Simulation summary

At the r2SCAN level, the (110) surface of CePdIn4 (space group Cmcm) shows a work function of 3.63 eV.